crystal, case, functional, remark, result
"Mg–Re pair (neutral atoms, isolated)", "lowest electronic state found, head-on collision, by centre-of-mass energy", scalar-relativistic PBE0, "not checked against measurements; lacks spin-orbit coupling, which matters here", distance of closest approach (at 1 eV) 2.191 Å; distance of closest approach (at 3 eV) 1.948 Å; distance of closest approach (at 10 eV) 1.605 Å; distance of closest approach (at 30 eV) 1.311 Å; distance of closest approach (at 100 eV) 1.021 Å
"N–Kr pair (neutral atoms, isolated)", "lowest electronic state found, head-on collision, by centre-of-mass energy", scalar-relativistic Hartree-Fock, not checked against measurements, distance of closest approach (at 1000 eV) 0.4047 Å; distance of closest approach (at 3000 eV) 0.2566 Å
"Cr–Rh pair (neutral atoms, isolated)", "lowest electronic state found, head-on collision, by centre-of-mass energy", scalar-relativistic PBE0, not checked against measurements, distance of closest approach (at 1 eV) 1.683 Å; distance of closest approach (at 3 eV) 1.588 Å; distance of closest approach (at 10 eV) 1.421 Å; distance of closest approach (at 30 eV) 1.234 Å; distance of closest approach (at 100 eV) 1.009 Å; distance of closest approach (at 300 eV) 0.801 Å
an isolated pair of neutral Ca and Au atoms, "lowest electronic state found, head-on collision, by centre-of-mass energy", scalar-relativistic LDA, not checked against measurements, distance of closest approach (at 1000 eV) 0.631 Å; distance of closest approach (at 3000 eV) 0.4466 Å
"Br–La pair (neutral atoms, isolated)", "lowest electronic state found, head-on collision, by centre-of-mass energy", scalar-relativistic ωB97M-V, not checked against measurements, distance of closest approach (at 1 eV) 1.994 Å; distance of closest approach (at 3 eV) 1.925 Å; distance of closest approach (at 10 eV) 1.767 Å; distance of closest approach (at 30 eV) 1.541 Å; distance of closest approach (at 100 eV) 1.232 Å; distance of closest approach (at 300 eV) 0.944 Å
"Ca–Pd pair (neutral atoms, isolated)", "lowest electronic state found, head-on collision, by centre-of-mass energy", scalar-relativistic Hartree-Fock, not checked against measurements, distance of closest approach (at 3000 eV) 0.4008 Å
an isolated pair of neutral Kr and La atoms, "lowest electronic state found, head-on collision, by centre-of-mass energy", scalar-relativistic ωB97M-V, not checked against measurements, distance of closest approach (at 1 eV) 2.579 Å; distance of closest approach (at 3 eV) 2.288 Å; distance of closest approach (at 10 eV) 1.939 Å; distance of closest approach (at 30 eV) 1.614 Å; distance of closest approach (at 100 eV) 1.263 Å; distance of closest approach (at 300 eV) 0.959 Å
"Na–Si pair (neutral atoms, isolated)", "lowest electronic state found, head-on collision, by centre-of-mass energy", scalar-relativistic CCSD(T), not checked against measurements, distance of closest approach (at 1000 eV) 0.3535 Å; distance of closest approach (at 3000 eV) 0.2173 Å
"Ni–Ga pair (neutral atoms, isolated)", "lowest electronic state found, head-on collision, by centre-of-mass energy", scalar-relativistic MP2, "not checked against measurements; far from CCSD(T), as second order isn't enough", distance of closest approach (at 1 eV) 1.585 Å; distance of closest approach (at 3 eV) 1.525 Å; distance of closest approach (at 10 eV) 1.393 Å
"P–Ag pair (neutral atoms, isolated)", "lowest electronic state found, head-on collision, by centre-of-mass energy", scalar-relativistic MP2, not checked against measurements, distance of closest approach (at 1 eV) 1.779 Å; distance of closest approach (at 3 eV) 1.673 Å; distance of closest approach (at 10 eV) 1.485 Å; distance of closest approach (at 30 eV) 1.263 Å; distance of closest approach (at 100 eV) 1.008 Å; distance of closest approach (at 300 eV) 0.788 Å
an isolated pair of neutral Be and Re atoms, "lowest electronic state found, head-on collision, by centre-of-mass energy", scalar-relativistic ωB97M-V, "not checked against measurements; lacks spin-orbit coupling, which matters here", distance of closest approach (at 1 eV) 1.770 Å; distance of closest approach (at 3 eV) 1.554 Å; distance of closest approach (at 10 eV) 1.293 Å; distance of closest approach (at 30 eV) 1.045 Å; distance of closest approach (at 100 eV) 0.793 Å
an isolated pair of neutral Rb and Rh atoms, "lowest electronic state found, head-on collision, by centre-of-mass energy", scalar-relativistic ωB97M-V, not checked against measurements, distance of closest approach (at 1000 eV) 0.659 Å; distance of closest approach (at 3000 eV) 0.469 Å